Calculated properties

fluorinated wurtzite ZnO(10-10), with 11.9 F per nm², surface Zn atom (bonded to O and 2 F, and to F of the adsorbate; 1.2 Å below the adsorbate-free surface's top heavy atom) beside intact adsorbed MoF6, coverage 0.75 per nm²
functional: r2SCAN ΔSCF on r2SCAN+rVV10 geometries
remark: its lab check passed, but had no case like this; the surface is metastable, as it has a lower form; partly dissociated, with a bond stretched by over 18%; its calibration, in a metal, may not carry over; at best metastable, as a reacted form is lower; a bond of the surface opens
Zn 2p3/2 BE (vs. E_vac of the adsorbate-free surface, one-point calibration to experiment): 1028.34 eV